Simulation summary

ilmenite NiTiO3 in R-3, (0001) surface, 4.6 Å film by PBEsol+U (remark: doubtful: it includes the strain energy of another functional's geometry) -> γ_surf 2.23 J m-2